Simulation summary

[r2SCAN linear response] Li4CrMn2P3 (C2/m), transition: Néel: linear-response magnon speed = 44.4 km s⁻¹